formula	symmetry	theory	remark	energy of mixing from Au2PbPSb and Au2SiPSb in the Amm2 structure [meV/atom]
orthorhombic Au4PbSiP2Sb2	Amm2, No. 38	DFT (PBEsol)	doubtful: the cell and its end members may not have kept one structure	42.24